Simulation summary

Rh (111)/ZrO₂ (101) (tetragonal zirconia structure)
functional: r2SCAN+rVV10 with HSE06 band edges
φBn: 2.33 eV

ZnGa₂O₄ (100)/Ir (100)
functional: r2SCAN+rVV10
remark: an idealized interface; this method failed its lab check
ion-relaxed inverse interfacial capacitance Ci⁻¹: 0.2 m²/F
ΔEOT in the static (relaxed-ion) limit: 0.1 angstrom

1L-WSSe/1L-ZrS₂
functional: r2SCAN+rVV10
binding energy between the layers: 15.85 meV/Å²
interfacial distance: 3.423 angstrom
dipole-induced potential step at the interface: -0.122 eV

Fm-3m Ag(110) on Pbam Bi2Al4O9(100)
functional: r2SCAN+rVV10
shortest interatomic distance across the interface: 2.35 angstrom
interfacial dipole shift: 1.08 eV

GaN–a-Zr₀.₉La₀.₁O₁.₆₇N₀.₁₉ interface
functional: dielectric-dependent PBE0
remark: a learned potential made the glass
calculated insulator band gap: 4.904 eV

β-Al₀.₅In₀.₂₅Ga₁.₂₅O₃/β-(AlₓIn₁₋ₓ)₂O₃ (x = 0.75) interface grown on β-Al₀.₅In₀.₂₅Ga₁.₂₅O₃(2̄01)
functional: a dielectric-dependent hybrid+SOC
remark: this method failed a lab check: barrier for holes
Ev(β-Al₀.₅In₀.₂₅Ga₁.₂₅O₃) - Ev(β-Al₁.₅In₀.₅O₃): 0.232 eV

Be (0001)/ScB₂ (101̄1) (aluminium diboride type)
functional: r2SCAN+rVV10
work of separation: 2.85 J/m2
interfacial work of adhesion (bounded above by 2γ of the metal): 2.85 J/m2
contact angle: 65 deg
film–substrate separation: 1.80 angstrom

Y₃In deposited on a-HfO₂
functional: r²SCAN
remark: a learned potential made the glass; this method failed a lab check: effective work function on HfO₂
effective work function: 3.259 eV

ZnGeN₂ (100)/hexagonal GaN (101̄0)
functional: r2SCAN+rVV10
work of separation: 3.99 J/m2
shortest interatomic distance across the interface: 1.89 angstrom
potential step due to the interface dipole: 0.17 eV

HfRh3 on Ge(110)
functional: r2SCAN with HSE06 band edges
remark: this method failed its lab check
φBn: 0.58 eV
φBp: 0.07 eV

I4/m Ta4N5(100) on Pmmn TaNi3(010)
functional: r2SCAN+rVV10
work of separation: 3.96 J/m2
shortest interatomic distance across the interface: 1.87 angstrom
ΔΦ (Ta₄N₅ relative to TaNi₃): -1.32 eV

Ba₃In₂O₆ (001)/rhombohedral InSe (0001)
functional: r2SCAN+rVV10
work of separation: 0.31 J/m2
shortest interatomic distance across the interface: 3.17 angstrom
interfacial dipole shift: -0.42 eV

Sb₂S₃ (100)/Bi₂GeTe₄ (0001) junction
functional: r2SCAN+rVV10 with HSE06 band edges
Ev(Sb₂S₃) - Ev(Bi₂GeTe₄): -0.53 eV

HfTe₂ (0001)/RbLaO₂ (101̄1)
functional: r2SCAN+rVV10
shortest interatomic distance across the interface: 3.35 angstrom
interfacial dipole shift: 1.59 eV

Gd₃Si₅–Ge (100) interface
functional: r2SCAN with HSE06 band edges
remark: 4f levels left out
φBn: 0.19 eV
φBp: 0.46 eV

1L-PtS₂/1L-WSeTe
functional: r2SCAN+rVV10 with HSE06 band edges
Ec(PtS₂) - Ec(WSeTe): -0.988 eV

a-SiO₂/largely crystalline HfO₂ with a layer of (Ag,Mo)Ox, Ag:Mo = 75:25
functional: r2SCAN with HSE06's opening
remark: a learned potential made the glass
calculated slab Eg: 2.754 eV

GaN–a-ZrO₂ interface
functional: dielectric-dependent PBE0
remark: a learned potential made the glass
calculated insulator band gap: 5.447 eV

Ag₃Sn (001)/ZrSiO₄ (110)
functional: r2SCAN+rVV10
remark: this method failed a lab check: work of separation
work of separation: 0.50 J/m2

Mo3Si on BAs(001)
functional: r2SCAN with HSE06 band edges
remark: this method failed a lab check: a barrier's change between two contacts on one III–V crystal; this method failed a lab check: a barrier's change between two nitrides or other such compounds on Si or Ge
φBn: 1.07 eV
φBp: 0.69 eV

TaRuSb (110)/La₂Zr₂O₇ (110) junction
functional: r2SCAN+rVV10 with HSE06 band edges
Ev(TaRuSb) - Ev(La₂Zr₂O₇): 3.37 eV
Ec(TaRuSb) - Ec(La₂Zr₂O₇): -0.93 eV

In substituting for Si at the C49-TiSi₂(021)/Si(110) interface, 1.19·10¹⁴ at./cm²
functional: r²SCAN
remark: a lone dopant may differ; an idealized interface; this method failed its lab check
electron injection barrier at the contact: 0.30 eV
valence-band Schottky barrier: 0.48 eV

GaN–a-Be₀.₉Ti₀.₁O₀.₉₄N₀.₁ interface
functional: r2SCAN with hybrid band edges
remark: a learned potential made the glass; this method failed a lab check: barrier for electrons
ΔEc (Be₀.₉Ti₀.₁O₀.₉₄N₀.₁ relative to GaN): 1.799 eV

Cu (110)/LaTaO₄ (001)
functional: r2SCAN+rVV10 with HSE06 band edges
remark: this method failed a lab check: a barrier's change between two metals on one substrate
φBn: 1.09 eV
φBp: 3.91 eV

ZrSi₂ (010)/Fe₂O₃ (011̄2)
functional: r2SCAN+rVV10
remark: this method failed a lab check: work of separation
work of separation: 3.03 J/m2

ScSb (100)/CaH₂ (001)
functional: r2SCAN+rVV10 with HSE06 band edges
remark: this method failed a lab check: a barrier's change between two metals on one substrate
φBn: 1.58 eV
φBp: 2.55 eV

PtO₂ (010)/Sr₃V₂O₈ (011̄2) junction
functional: r2SCAN+rVV10 with HSE06 band edges
Ev(PtO₂) - Ev(Sr₃V₂O₈): 1.10 eV
Ec(PtO₂) - Ec(Sr₃V₂O₈): -2.02 eV

Si₀.₈₇₅Ge₀.₀₆₂₅Sn₀.₀₆₂₅/Si₁₋ₓGeₓ (x = 0.65625) interface grown on Si₀.₄₀₆₂₅Ge₀.₅₉₃₇₅(001)
functional: HSE06+SOC
Ec(Si₀.₃₄₃₇₅Ge₀.₆₅₆₂₅) - Ec(Si₀.₈₇₅Ge₀.₀₆₂₅Sn₀.₀₆₂₅): 0.401 eV
Ev(Si₀.₈₇₅Ge₀.₀₆₂₅Sn₀.₀₆₂₅) - Ev(Si₀.₃₄₃₇₅Ge₀.₆₅₆₂₅): -0.306 eV
calculated energy gap of Si₀.₈₇₅Ge₀.₀₆₂₅Sn₀.₀₆₂₅: 0.847 eV
calculated energy gap of Si₀.₃₄₃₇₅Ge₀.₆₅₆₂₅: 0.942 eV

Er3Si5 on Si(111), with segregated Sr
functional: r²SCAN
interface energy: -0.02 J/m2

Pb(001) on SiC(10−10) (4H structure)
functional: r2SCAN+rVV10
remark: this method failed its lab check
work of separation: 1.67 J/m2
interfacial work of adhesion (bounded above by 2γ of the metal): 0.93 J/m2
contact angle: 0 deg
experimental value: Pb on SiC: work of adhesion 0.025 J/m² (ceramic, 603 K, liquid metal, reaction-bonded SiC, sessile drop contact angle)

La–N-terminated diamond (100) interface
functional: r²SCAN
interface energy: 0.65 J/m2

SiC₂N₄ (111)/SrCaGe (001) junction
functional: r2SCAN+rVV10 with HSE06 band edges
Ev(SiC₂N₄) - Ev(SrCaGe): -3.84 eV
Ec(SiC₂N₄) - Ec(SrCaGe): 0.87 eV